Simulation summary

| Formula | Space group | Case | Theory | Result |
|---|---|---|---|---|
| Pt2NiAl3 | P-4m2 | - | PBEsol+DMFT | highest long-lived on-site d-electron moment in the paramagnetic (PM) phase 0.158 μB; largest instantaneous d-electron local moment 1.040 μB; QP mass enhancement 1.313 |
| Ga1 Pd1 Pt2 Sc4 | R-3m | - | PBEsol+DMFT | highest long-lived on-site d-electron moment in the paramagnetic (PM) phase 0.021 μB; largest instantaneous d-electron local moment 0.738 μB; QP mass enhancement 1.002 |
| Cr1 O2 Sr1 | P4/mmm | -1% biaxial strain parallel to (100) | PBEsol+DMFT | highest long-lived on-site d-electron moment in the paramagnetic (PM) phase 3.813 μB; largest instantaneous d-electron local moment 3.888 μB |
| Br5 Cs2 Na1 Nb1 O1 | I4mm | - | PBEsol+DMFT | highest long-lived on-site d-electron moment in the paramagnetic (PM) phase 0.966 μB; largest instantaneous d-electron local moment 1.632 μB |